Sb2SSe2 in R-3m, ultrathin sheet, 1L
functional: HSE06+D3
ionization energy: 5.7 eV

InAl2As3 in Cc, (010) surface plane, film 12.3 angstroms in thickness
functional: r2SCAN+D4
ionization energy: 5.4 eV

silver nickelate, (001)-oriented slab, approximately 7 Å thick, indexed in the unit cell of the ordered structure
functional: HSE06
ionization energy: 6.0 eV

Ga2TeS, Va_Ga^{0} center (next to 1 Ga, 2 S and 1 Te) in a sheet, 32-atom simulation cell
functional: HISS
remark: doubtful
ionization energy: 6.2 eV

GeSi5 in P2_1/m, (010) surface plane, H-terminated 7.7 Å slab
functional: LDA
ionization energy: 4.8 eV

GaAl3N2P2 in P3m1, (11-20) surface plane, film 8.7 angstroms in thickness
functional: r2SCAN+rVV10
ionization energy: 5.3 eV

strontium zirconate in C2/c, (001) surface plane, film 11.1 angstroms in thickness
functional: HSE06
ionization energy: 6.2 eV

strontium zinc oxide in Pnma, (010) surface plane, film 8.3 angstroms in thickness
functional: r2SCAN+D4
ionization energy: 4.3 eV

KNaSmNbO5 in P4/nmm, (100) surface, 5.6 Å film
functional: HISS
ionization energy: 6.6 eV

Ga2GeTe in I-42d, (110) surface plane, film 12.6 angstroms in thickness
functional: LDA
ionization energy: 4.8 eV

GeBi2Se4 in R-3m, ultrathin sheet, 1L
functional: HSE12
ionization energy: 6.2 eV

Cs2PbF2Cl2 in I4/mmm, (100) surface plane, film 7.3 angstroms in thickness
functional: LDA
ionization energy: 5.4 eV

calcium hexafluorotitanate, (001)-oriented slab, thickness of about 8 Å, with substitution of the outermost F by Cl
functional: r²SCAN
ionization energy: 8.5 eV

K4CdBi2 in R-3m, (11-20) surface plane, film 12.2 angstroms in thickness
functional: HSE06
ionization energy: 3.3 eV

Al2NP in Pmc21, (110) surface, 15.1 Å film
functional: r²SCAN
ionization energy: 5.4 eV

Cd2ZnSe3 in P3m1, (11-20) surface, 6.3 Å film
functional: PBEsol+D3
ionization energy: 5.7 eV

PbSnS2 in P2_1/c, ultrathin sheet, 3-layer slab
functional: LDA
ionization energy: 4.8 eV

K2ThAu2Te4 in C2/m, (010) surface plane, film 9.1 angstroms in thickness
functional: PBEsol
ionization energy: 3.9 eV

TaN in I41md, (110) surface, 13.3 Å film
functional: HSE06
ionization energy: 3.2 eV

GaSe in C2/m, sheet, 1 layer
functional: SOGGA
ionization energy: 5.5 eV
experimental value: GaSe (phase not stated): ionisation energy 5.4 eV

NaGeSb in P63mc, (10-10) surface, 7.0 Å film
functional: HSE06
ionization energy: 4.0 eV

KBiS2 in P-3m1, (10-10) surface, 10.5 Å film
functional: HLE17
ionization energy: 6.1 eV

Ba5Sb4 in Cmce, (001) surface plane, film 9.0 angstroms in thickness
functional: r²SCAN
ionization energy: 2.7 eV

Ba2Cu2O3, (100) film, about 13 Å thick (on the ordered crystal's own axes), with Pb for the outermost Ba
functional: LDA
ionization energy: 4.6 eV

GdRuO4 in P2_1/c, (001) surface plane, film 10.8 angstroms in thickness
functional: r²SCAN
remark: not the ground state; doubtful
ionization energy: 4.9 eV

Rb2NiS2 in Immm, (010) surface plane, film 10.7 angstroms in thickness
functional: EV93
ionization energy: 3.1 eV

In2Al3P4Sb in Cm, (010) surface plane, film 8.2 angstroms in thickness
functional: r²SCAN
ionization energy: 5.6 eV

LiCaGaN2 in P2_1/c, (010) surface plane, film 13.8 angstroms in thickness
functional: r²SCAN
ionization energy: 4.0 eV

ullmannite-type IrSbSe in P2_13, (001) surface plane, film 12.4 angstroms in thickness
functional: r²SCAN
ionization energy: 5.1 eV

ZnSnSbBi in R3m, (11-20) surface plane, film 4.5 angstroms in thickness
functional: HSE06
remark: doubtful: this k-mesh is coarse for a metal
ionization energy: 4.9 eV

Hg5S3Se2 in C2, (100) surface, 14.2 Å film
functional: HSE06
ionization energy: 6.3 eV

SrCoRuGe2 in I-4m2, (100) surface plane, film 8.2 angstroms in thickness
functional: r2SCAN+rVV10
ionization energy: 4.2 eV